Nb3Se2Te4 (P3m1) | r²SCAN+rVV10 | mean atomic volume 26.3 Å3/atom
GaB3N4 (No. 8) | PBEsol | ε(0) 8.9